Formula, Case, Theory, Average nearest-neighbor distance [Å], Smallest first-neighbour distance of aluminum [Å], Largest Al–ligand distance in the first coordination shell [Å]
D022 niobium trialuminide, +1.5% shear strain between [100] and [001], r²SCAN, 2.709, 2.708, 2.900